First-principles data

Formula & Space group & Case & Theory & Calculated band gap [eV] \\
\hline
Al$_{4}$GaNPAs$_{3}$ & Cm, monoclinic & - & LC-ωPBE & 5.7 \\
Sc$_{4}$SiGeS$_{2}$ & I$\bar{4}$m2, tetragonal & on the lattice of Y4SiGeS2 & GGA-PBEsol & 0.0 \\